DFT results

formula; space group; system; lab value; method; remark; magnetization M [μB/atom]
Rh2CaO6; P-31m, no. 162; -; -; DFT-HSE06; -; 0.44
D03-ordered triiron aluminide; -; +2.4% isotropic strain within the (111) plane; unstrained Fe3Al (Fm-3m): saturation moment per atom = 1.3 μB; DFT-PBEsol; -; 1.48
Al2Ti3; R-3m, no. 166; -; -; PBEsol+SOC; -; 0.23
MnBaGe; P4/nmm, no. 129; -2% isotropic strain within the (100) plane; -; DFT-r2SCAN; -; 1.35
1T-VTe2; P-3m1; +6.75% shear strain between [1-100] and [11-20]; -; r²SCAN+D3(BJ); -; 0.43
SnRhIrMn; Pmmm, no. 47; -; -; DFT (LDA); not the ground state; 1.03
RhVSb; F-43m, no. 216; at 2.5 GPa; -; DFT-r2SCAN; -; 0.33
NiFeSb; P-62m, no. 189; -; NiFeSb (C1_b half-Heusler, F-43m): saturation moment per atom = 0.787 μB; PBEsol+SOC; not the ground state; 0.77
Al3Co2Mn; Cmmm, no. 65; -; -; DFT-PBEsol; not the ground state; 0.00
CoNi4; Immm; -; -; DFT-HSE06; -; 1.13
paramontroseite vanadium dioxide; -; +1% isotropic strain within the (001) plane; -; DFT-HSE06; -; 0.33
L21 Co2MnGe; -; under uniaxial strain of -0.8% in the [111] direction; unstrained Co2MnGe (Heusler, Fm-3m): saturation moment per atom = 1.23 μB; LAK; -; 1.27
TiCrCN; R3m, no. 160; at 7.5 GPa; -; DFT-HSE06; -; 0.70
Pt7Ni2; P-31m; +2.4% biaxial strain in the (11-20) plane, other dimensions held; -; HSE12s; -; 0.64
VTaSc6O2; Fm-3m, no. 225; -; -; DFT-HSE06; -; 0.25
RbNiBiF6; P3; -; -; DFT (LDA); -; 0.22
full-Heusler TiRh2Mn; -; -; -; optB86b-vdW; -; 1.20
MnCd2Se3; P6_3mc, no. 186; -; -; DFT (LDA); not the ground state; 0.83
AgTi; Pm-3m, no. 221; -; -; WC; -; 0.49
AlNiPt2; P4/mmm; -; -; DFT-HSE06; -; 0.30
AgNi3Fe2; P4/mmm, no. 123; -; -; DFT-r2SCAN; doubtful: it relaxed to a cell whose proportions differ from the given one's by over 8%; 1.37
nickel phosphorus triselenide (NiPSe3); C2/m, no. 12; +3.6% (001) biaxial strain, out-of-plane dimension fixed; -; DFT-HSE06; not the ground state; 0.40
SnCeMg; I4/mmm, no. 139; +3% (100) biaxial strain, out-of-plane dimension fixed; -; DFT (LDA); -; 0.29
AlMn5; P4/mmm, no. 123; -; -; DFT-PBEsol; -; 0.43